Calculated properties

Task: estimate the r2SCAN molecular dynamics result for the recoil ejection of F from the surface of Si(111), with one H on each top Si atom, then modified (added HF: 3.5 per nm²) (kick along the outward normal to the F atom, which has 1 F-Si bond to the surface and lies 0.28 Å below the highest atom, 1.15 nm² cell at 0 K) (remark: not checked against measurements; may be off, as the trajectory didn't conserve energy well).
Answer: outward kinetic energy left to the F3Si once it has escaped (estimated after a recoil of 4.66 eV) 0.01 eV